Simulation summary

amorphous SiO₂ surface bearing 4.1 OH groups per nm², reaction O-H* + Ru(tmm)(CO)3 → O-Ru(CO)3(tmm·H)* (Ru(tmm)(CO)3 = tricarbonyl(trimethylenemethane)ruthenium) at a full inhibitor layer of trimethoxy(phenyl)silane (bound by SiPh(OMe)3 + H* → SiC8H11O2* + CH4O; 2.1 per nm²), less one molecule per cell,, 1.45 nm² slab cell, gas phase at 10 Pa
functional: transition-state theory on ωB97M-V//r2SCAN+rVV10
remark: not checked against measurements; from a constrained structure, not a true saddle; one patch of a glass that a learned potential made; the reference layer relaxed to a lower form; the slab has a lower form; with estimated vibrations
Arrhenius activation energy at 250 °C, relative to the adsorbed state: 1.63 eV
log10 of the surface reaction rate constant relative to the adsorbed state, k in s⁻¹, T = 250 °C: -3.7
log10 of the reverse rate constant in s⁻¹ at 250 °C: -2.4
base-10 logarithm of the per-site forward rate in s⁻¹ at 250 °C, assuming no reverse reaction: -10.2

bare TiN(100) slab, reaction MoF6 → MoF6* (between the inhibitors) at a full inhibitor layer of ethanol (bound by EtOH → C2H5O* + ½ H2; 6.7 per nm²), 1.78 nm² surface unit cell
functional: r2SCAN+rVV10
remark: not checked against measurements
adsorbed-product state energy with respect to the isolated reactants: -2.52 eV

SiMe2(NMe2)2 adsorbed on hydroxylated monoclinic HfO2(-111), with 2.3 terminal OH, 2.3 bridging OH and 2.3 H2O per nm², 0.76 intact molecules per nm²
functional: r2SCAN+rVV10
adsorbate net charge from Bader analysis: 0.07 e
ΔE_vac on adsorption: -0.54 eV

low-density non-crystalline InGaZnO₄ (mass density 5.24 g/cm³), O atom (neighbours Ga at 1.85 Å (which has 4 O), Zn at 1.98 Å (4 O), In at 2.17 Å (6 O)), sample 8, generated by quenching, no defect introduced
functional: r2SCAN ΔSCF
remark: not checked against measurements; a learned potential made the glass
O 1s binding energy relative to the average for oxygen in the defect-free film: -0.43 eV

O-precovered Ru(0001) (0.25 ML, hcp sites, 2×2), Si atom (in C3H9Si; bonded to 3 C, and to O of the surface) of reacted SiMe3Cl (split into C3H9Si (on O) and Cl (on Ru)), surface coverage 0.99 nm⁻²
functional: r2SCAN on r2SCAN+rVV10 geometries
remark: other products may be lower
Bader atomic charge q(Si) in the electronic ground state: 2.89 e
net Bader charge of the core-ionized silicon atom, core-hole charge included: 2.25 e
extra electrons in the adsorbate's Bader volumes with the core hole relative to the ground state (overestimate of charge transfer): 0.44

single Ag atom on freestanding monolayer h-BN with a divacancy, initial adsorption site, periodic layer of 70 atoms per supercell
functional: r2SCAN+rVV10
E_HOMO vs. vacuum level on the side with the atom: -5.62 eV
bottom empty electronic level, measured from the vacuum level on the side where the atom sits: -4.94 eV

POF3 adsorbed on Mo(110)
functional: rev-vdW-DF2
remark: this method missed its lab check on binding energies
Gibbs adsorption energy within the harmonic approximation at 200 °C and 10 Pa: -0.54 eV
Gibbs adsorption energy within the harmonic approximation at 300 °C and 10 Pa: -0.29 eV
Gibbs adsorption energy within the harmonic approximation at 400 °C and 10 Pa: -0.05 eV

m-Hf₀.₅Zr₀.₅O₂ (010) slab in vacuum (P21/c, 6 cation layers), layered Hf/Zr ordering, 1 adsorbed HCl per face, 27 Å² surface cell
functional: r2SCAN+rVV10
remark: not checked against measurements; sensitive to the arrangement of H; the k-mesh can miss a band edge
electron affinity Eea of the termination with the higher vacuum energy, using the bulk conduction band edge: 4.10 eV
electron affinity from the bulk CBM at the surface with the lower vacuum level: 4.07 eV

chlorinated rutile TiO₂(110) surface with 2.6 terminal and 2.6 bridging Cl atoms per nm², etch step *TiCl + *O + HF(g) + HF(g) → *TiCl-F + *O-H + HF(g) (HF splitting its H-F bond over TiCl and O, with a second HF as the proton's relay), surface unit cell of 1.15 nm²
functional: r2SCAN+rVV10
remark: not checked against measurements; includes the strain of a crowded layer; no saddle was found; other bonds change too; sensitive to the slab's thickness; the barrier from the intact adsorbed state is unknown
highest overall barrier between any state and a later state, with the desorption step counted: 0.64 eV

beta-silicon nitride, defect pair of a Si monovacancy and H in an interstitial position, charge -3, atom: N with 1 H at 1.03 Å and 2 Si at 1.68 Å, 1.0 Å from the defect
functional: r2SCAN ΔSCF
remark: such values missed their lab check
ΔEB(N 1s) relative to the same site in the perfect lattice: -1.76 eV
ΔEB(N 1s) relative to the perfect-crystal N site average: -2.07 eV
N 1s initial-state CLS vs. the equivalent site in defect-free bulk: -2.00 eV
final-state contribution to the N 1s core-level shift relative to the same site in the perfect crystal: 0.24 eV

the gas-phase dissociation CuBr2 → CuBr + Br
functional: ωB97M-V//ωB97X-D3(BJ)
remark: not checked against measurements; the double hybrid and the other functionals disagree
dissociation energy at 0 K: 1.97 eV

[Au(C₅H₇O₂)(H₂O)] in aqueous solution, linear, singlet, ligand bound by 1 C; ligand, in any protonation state: acetylacetonate
functional: B3LYP-D4/C-PCM with 12 explicit outer waters
average Au–C(ligand) bond length: 2.100 Å
average gold–water bond length: 2.118 Å
number of H-bonds donated to outer-shell waters: 2
number of hydrogen bonds donated to the solute by outer-shell water molecules: 5

Hhfac adsorbed on Cu(111), Hhfac: hexafluoroacetylacetone (enol)
functional: optB88-vdW//rev-vdW-DF2
remark: the same calculation in rev-vdW-DF2 missed its lab check on binding energies
Gibbs adsorption energy within the harmonic approximation at 200 °C and 10 Pa: 0.66 eV
Gibbs adsorption energy within the harmonic approximation at 300 °C and 10 Pa: 0.93 eV
Gibbs adsorption energy within the harmonic approximation at 400 °C and 10 Pa: 1.19 eV

CpH adsorbed on Si-terminated Mo3Si(110)
functional: detailed balance with unit sticking on rev-vdW-DF2
remark: this method missed its lab check on binding energies
log10 of the rate constant for desorption in s⁻¹ at 200 °C: 4.8
log10 of the rate constant for desorption in s⁻¹ at 300 °C: 7.1
log10 of the rate constant for desorption in s⁻¹ at 400 °C: 8.8

bare α-Al2O3(0001), C atom (in C2H3O2; bonded to 2 O and C) of reacted acetic acid (split into C2H3O2 (on Al) and H (on O)), coverage 0.73 per nm²
functional: r2SCAN ΔSCF on r2SCAN+rVV10 geometries
remark: other products may be lower; less sure, as electrons probably drifted into a level that the hole pulls down
C 1s core-level binding energy (CLBE, from the surface's pre-adsorption vacuum level, aligned to one measured peak): 294.02 eV

single Rh adatom on a pseudomorphic two-layer Co film on Rh(111)
functional: RPBE
remark: not checked against measurements; it's partly embedded in the top layer; the added element's arrangement is assumed
Ed (hopping, easiest direction): 0.243 eV
adatom–surface atom exchange barrier, Eex: 0.615 eV

Sn-doped anatase TiO₂ (5 Sn replacing Ti per 8 f.u.), one special quasirandom structure, stress-free, space group P2
functional: r2SCAN+rVV10
remark: not checked against measurements
avg. bond distance for Ti: 1.962 Å
Ti effective coordination number: 5.9
avg. bond distance for Sn: 2.050 Å
Sn effective coordination number: 6

2×1-reconstructed (100) face of silicon with one hydrogen atom chemisorbed on every dimer atom, band of the bend of SiH bonded to three Si (6 modes per cell) at the reacting site after the step Si-H* + SiCl4 → Si-SiCl3* + HCl, 1.2 nm² supercell
functional: rev-vdW-DF2
remark: the product may have lower forms
intensity-weighted band center in the harmonic approximation: 593 cm-1

Pca2_1 HfO₂ (100) slab in vacuum (6 cation layers), polar axis c, 1×2 cell, bare, doped with 1 Si for Hf per 51 Å² cell, dopants in the outermost cation layer
functional: one-shot HSE06 on r2SCAN+rVV10 orbitals and geometries
remark: the same calculation in r2SCAN+rVV10 missed its lab check; the doped film is only metastable; includes the doped film's leaving its phase with the dopants in the middle
E_seg(Si) relative to a mid-film site (negative means segregation is preferred): -0.268 eV per Si

amorphous gallium zinc oxide with an atomic Ga:Zn ratio of 1:1, O atom (bonded to 1 Ga and 3 Zn; 3.84 Å from the defect) at interstitial H (charge +1; as a hydroxyl; nearest metals Ga at 2.2 Å, Zn at 2.4 Å, Zn at 2.5 Å, Zn at 2.6 Å and Ga at 2.7 Å)
functional: r²SCAN
remark: such values missed their lab check; a learned potential made the glass
¹⁷O quadrupole coupling C_Q (eQV_zz/h): 2.16 MHz
asymmetry parameter η of the electric field gradient tensor: 0.80

aqueous cleavage of the Si-O bond of Si(CH3)(OH)2-OSiH3 (a cluster model of a low-k organosilicate) by water (helped by NH4⁺), extra explicit waters: 3, etchant: 1 M, mechanism: associative
functional: ωB97M-V/SMD//B3LYP-D4
remark: this method missed its lab check
electronic energy of the entrance-channel complex relative to the separated-reactant asymptote: -48.2 kJ/mol
ΔEel(separated reactants → TS1, Si–O formation + 2 H transfers): 38.4 kJ/mol
ΔE_elec of the intermediate (adduct) vs. separated reactants: 33.6 kJ/mol
electronic energy at the second saddle point (breaking Si···O bond, 2 transfers of H) with the separated reactants taken as zero: 40.4 kJ/mol
electronic energy of the exit-channel complex relative to the separated-reactant asymptote: -31.9 kJ/mol

w-AlN(0001) capacitor with RuO₂-terminated SrRuO₃(001) electrodes under short-circuit boundary conditions, 8 cation planes thick, cubic perovskite SrRuO3 strained to fit the film, single domain
functional: RPBE on r2SCAN+rVV10 geometries
remark: the same calculation in r2SCAN+rVV10 missed its lab check; an electrode reconstructed; an interface reacted; sensitive to spin; includes any change in the interface's bonding
ΔφBn on switching P from pointing toward the electrode to pointing away from it: 0.79 eV

the gas-phase ligand exchange Mo(CH2CHCH2)Cp(CO)2 + AlCl3 → Mo(CH2CHCH2)Cl(CO)2 + AlCpCl2
functional: ωB97M-V//ωB97X-D3(BJ)
remark: not checked against measurements
298 K enthalpy of the transition structure for elementary step 1 of 2 on the singlet PES relative to infinitely separated reactants: 30.5 kJ/mol

cleavage of the Si–O bond in the Zr silicate model cluster Si(OH)₃-OZr(OH)₃ by aqueous HF, extra explicit waters: 3, etchant: 1 M, mechanism: associative
functional: ωB97M-V/SMD//B3LYP-D4
remark: this method missed its lab check; includes the metal's uptake of water; the metal may hold too few waters; forms with a further bridge, which can be much lower, were left out
electronic energy of the entrance-channel complex relative to the separated-reactant asymptote: -130.2 kJ/mol
E_elec rel. to isolated reactants (TS1, Si-F formation/H transfer): -72.9 kJ/mol
ΔE_elec of the intermediate (adduct) vs. separated reactants: -121.3 kJ/mol
electronic energy ΔE of the second TS (rupture of the Si–O bond) measured from the separated reactants: -89.0 kJ/mol
electronic energy of the exit-channel complex relative to the separated-reactant asymptote: -107.9 kJ/mol

gas-phase dissociative electron attachment e⁻ + Sb2 → Sb⁻ + Sb, parent molecule: diantimony
functional: B2GP-PLYP-D3(BJ)//ωB97X-D3(BJ)
remark: not checked against measurements
0 K thermochemical threshold energy: 1.98 eV

clean W(110) surface, reaction [C2H3O2]* + Mo(CO)6 → [C2H3O2]Mo(CO)5* + CO at a full inhibitor layer of acetic acid (bound by AcOH → C2H3O2* + ½ H2; 7.4 per nm²), 1.48 nm² surface unit cell
functional: rev-vdW-DF2//r2SCAN+rVV10
remark: not checked against measurements
ETS − E(separated reactants): 1.10 eV
barrier height measured from the adsorbed state: 1.41 eV
adsorbed-product state energy with respect to the isolated reactants: 0.33 eV
reaction energy to the fully separated products, referenced to the separated reactants: 0.46 eV

2H-molybdenum disulphide, Ni in an interstitial position
functional: G₀W₀@r2SCAN + r2SCAN+rVV10 relaxation energies
remark: a lower state may be missing; less sure for a partly filled d or f shell; not converged with the cell's size; not checked against measurements
(+/0) charge transition level above the VBM: 0.04 eV